{"formula": "In2OSc4(001) surface", "sg": "I4/mmm, No. 139", "xc": "r²SCAN", "work function [eV]": 3.62}
{"formula": "Ag2Ca3Sn3(041) surface", "sg": "Cmcm, No. 63", "xc": "r²SCAN", "work function [eV]": 2.99}
{"formula": "Y4AlN3", "sg": "P63/mmc", "case": "(10-12) surface", "xc": "r²SCAN", "work function [eV]": 2.80}
{"formula": "dinickel boride(211) surface", "sg": "I4/mcm, No. 140", "case": "spin polarisation off", "xc": "r²SCAN", "work function [eV]": 5.23}
{"formula": "B2NdRu2(010) surface", "sg": "Fddd, No. 70", "xc": "r²SCAN", "work function [eV]": 3.98}
{"formula": "iron digermanide(112) surface", "sg": "I4/mcm, No. 140", "xc": "r²SCAN", "work function [eV]": 4.33}
{"formula": "Bi8S3", "sg": "R-3m", "case": "(01-15) surface", "xc": "r²SCAN", "work function [eV]": 4.06}
{"formula": "Y2SbTe", "sg": "P4/mmm", "case": "(110) surface", "xc": "r²SCAN", "work function [eV]": 3.18}